Simulation summary

r2SCAN+U run on Ni2Ge0.25Fe0.75O4 (Fd-3m), random alloy finished: ΔE_mix = 0.9 meV per atom, interaction parameter Ω = 0.033 eV per shared site, net spin moment m_s = 0.07 Bohr magnetons per atom, crystal density = 5.70 g/cc, relative volume deviation from Vegard's law = 0.1 %
DFT (r2SCAN) run on (ScxIn1−x)2Ge2O7 (x = 0.35) (C2/m, monoclinic), configurationally random alloy (remark: The cell didn't keep the structure that is given, since the atoms of one kind of site moved 0.09 Å together, so its values are those of a distorted form) finished: ΔE_mix = 0.4 meV per atom, interaction parameter Ω = 0.011 eV per shared site, crystal density = 5.17 g/cc, relative volume deviation from Vegard's law = -0.1 %
DFT (r2SCAN) run on SrHfxSn1−xO3 (x = 0.125) (I4/mcm, tetragonal), configurationally random alloy (remark: The cell didn't keep the structure that is given, since the atoms of one kind of site moved 0.32 Å together, so its values are those of a distorted form) finished: ΔE_mix = -6.7 meV per atom, interaction parameter Ω = -0.305 eV per shared site, crystal density = 6.53 g/cc, relative volume deviation from Vegard's law = 0.1 %
r2SCAN+rVV10 run on CdSnxGe1−xAs2 (x = 0.1) (I-42d, tetragonal), configurationally random alloy finished: ΔE_mix = 2.2 meV per atom, interaction parameter Ω = 0.096 eV per shared site, crystal density = 5.59 g/cc, relative volume deviation from Vegard's law = 0.0 %
DFT (r2SCAN) run on MgxZn1−xSiP2 (x = 0.5) (I-42d, tetragonal), configurationally random alloy finished: ΔE_mix = 12.5 meV per atom, interaction parameter Ω = 0.201 eV per shared site, crystal density = 2.81 g/cc, relative volume deviation from Vegard's law = 0.0 %
DFT (r2SCAN) run on CuAlxB1−xSe2 (x = 0.357) (I-42d, tetragonal), configurationally random alloy finished: ΔE_mix = 26.7 meV per atom, interaction parameter Ω = 0.465 eV per shared site, crystal density = 5.34 g/cc, relative volume deviation from Vegard's law = 0.1 %
r2SCAN+rVV10 run on CuGaTeS (I-42d), random alloy finished: ΔE_mix = 53.9 meV per atom, interaction parameter Ω = 0.431 eV per shared site, crystal density = 5.44 g/cc, relative volume deviation from Vegard's law = 0.0 %
DFT (r2SCAN) run on Ni0.75Co2.25B (Pnma, orthorhombic), configurationally random alloy finished: ΔE_mix = 15.5 meV per atom, interaction parameter Ω = 0.111 eV per shared site, net spin moment m_s = 0.88 Bohr magnetons per atom, crystal density = 8.39 g/cc, relative volume deviation from Vegard's law = 0.6 %